DFT results

(100)-oriented BeGeN2 surface [#33], d_slab = 5.1 Å by HISS → EA 2.75 eV